Be1 O3 Sn1 (#167) by DFT-PBE → modulus of elasticity in shear 97.3 GPa, Young modulus 247 GPa